Q: What does r2SCAN give for hcp Ru Σ7 (21-30)[0001] symmetrical tilt grain boundary with Co impurity (solute concentration at the boundary of 1 atom/0.61 nm²) (remark: not checked against measurements; the host has moments that may be an artifact)?
A: The surface segregation energy from a substitutional site in bulk Ru, solute left at its as-cleaved site (negative if bound) is -0.75 eV.